First-principles data

[LDA] H2FeSO5 [C2/c, monoclinic], O-site F (F_{O}) (4-fold site), 1 in 20: lattice parameter a = 6.507 Å, lattice parameter b = 7.922 Å, unit-cell parameter c = 6.910 Å, mean dopant-site bond length (CN = 2) = 1.260 Å, atomic volume change ΔΩ/Ω_0 = -4.118 %